## TiV5Cr2 (space group I4/mmm)
RPA@r²SCAN results
formation enthalpy: 0.05 eV per atom

## carbon dioxide (space group Pbcn, No. 60)
PBEsol results
remark: doubtful: it includes the strain energy of another functional's geometry
formation enthalpy: -1.25 eV per atom

## YRu3AlSn (space group P-6m2, No. 187)
RPA@r²SCAN results
remark: doubtful: it includes the strain energy of another functional's geometry
formation enthalpy: -0.26 eV per atom

## Ta3TiC2Si2 (space group P3m1, No. 156)
RPA@r²SCAN results
formation enthalpy: -0.64 eV per atom

## Mo10Si6C (space group P-31m)
SG4 results
remark: doubtful: it includes the strain energy of another functional's geometry
formation enthalpy: -0.46 eV per atom

## MnFe3N4 (space group P-43m, No. 215)
PBEsol results
remark: doubtful: two programs disagree under PBEsol
formation enthalpy: -0.26 eV per atom

## AlPS2 (space group P2/c, No. 13)
HSE06 results
remark: doubtful: it includes the strain energy of another functional's geometry
formation enthalpy: -0.32 eV per atom

## RuRhNiAg (space group Cmm2, No. 35)
PBEsol results
formation enthalpy: 0.39 eV per atom

## SrMgAg5 (space group I-4m2, No. 119)
PBEsol results
formation enthalpy: -0.21 eV per atom

## Pd3Au2Sn3 (space group R-3m, No. 166)
PET-OMAD-S (machine-learned potential) results
formation enthalpy: -0.24 eV per atom

## CuAlSeS (space group P-4)
PET-MAD-S 1.6 (machine-learned potential) results
formation enthalpy: -0.87 eV per atom

## NaGaW2O8 (space group P-3m1, No. 164)
r2SCAN results
formation enthalpy: -2.23 eV per atom

## germanium disulfide (space group P3121, No. 152)
HSE06+D3(BJ) results
remark: doubtful: it includes the strain energy of another functional's geometry
formation enthalpy: -0.40 eV per atom
observed: GeS2 (phase not stated): formation enthalpy = -125.4 kJ/mol (298 K)

## W2NiAl3 (space group R-3m, No. 166)
PBEsol results
formation enthalpy: -0.25 eV per atom

## ScCuP2Se6 (space group P-31c, No. 163)
r²SCAN+D3(BJ) results
formation enthalpy: -0.60 eV per atom

## LuCoF5 (space group C2/c, No. 15)
PBEsol results
formation enthalpy: -2.98 eV per atom

## Ga4AlP5 (space group I-4m2, No. 119)
LDA results
remark: doubtful: it includes the strain energy of another functional's geometry
formation enthalpy: -0.44 eV per atom

## CoPd3Ni4 (space group I4/mmm, No. 139)
HSE06 results
formation enthalpy: -0.20 eV per atom

## NbCoSn (space group P-62m, No. 189)
PBEsol results
formation enthalpy: -0.14 eV per atom

## In2Ga5As5Sb2 (space group R3m, No. 160)
PBEsol+D3(BJ) results
remark: doubtful: it includes the strain energy of another functional's geometry
formation enthalpy: -0.15 eV per atom

## La2NP (space group P4/nmm, No. 129)
optPBE-vdW results
formation enthalpy: -1.43 eV per atom

## RbLiHfF6 (space group P312, No. 149)
vdW-DF-C09 results
formation enthalpy: -3.64 eV per atom

## Cr3N2 (space group R-3c, No. 167)
r2SCAN results
formation enthalpy: -0.31 eV per atom

## NbTiIr6 (space group P-6m2, No. 187)
LAK results
formation enthalpy: -0.71 eV per atom